crystal  symmetry  theory  remark  mixing enthalpy with respect to P3m1 SnWS₂Se₂ and P3m1 SnWS₂Te₂ [meV per atom]
SnWS2TeSe  P3m1  DFT-r2SCAN  doubtful: it includes the strain energy of another functional's geometry  29.25
Sn2W2S4TeSe3  P3m1  DFT-r2SCAN  doubtful: it includes the strain energy of another functional's geometry  17.80
Sn₂W₂S₄Te₃Se  #156  PET-OMAD-S (machine-learned potential)  doubtful: it includes the strain energy of another functional's geometry  26.56